Simulation summary

Formula; Case; Theory; Remark; E_a,app (from the gas-phase reactant) [eV]
HCOOH* → HCOO* + H* on Ru(0001) at an hfac precoverage of 1.3 nm⁻²; 1.59 nm² cell, hfac: hexafluoroacetylacetonate; r2SCAN+rVV10//rev-vdW-DF2; "the same calculation in rev-vdW-DF2 missed its lab check on clean surfaces' barriers; any barrier to entering the layer is left out"; -0.78